Computed values

Crystal  System  Method  Remark  Solute binding energy at the most stable site relative to a substitutional site in bulk W, negative if bound [eV]
F-doped Σ13 (510)[001] symmetric tilt grain boundary in bcc W  one solute atom per 0.77 nm²  GGA-PBEsol  the same calculation in r2SCAN missed its lab check  -3.45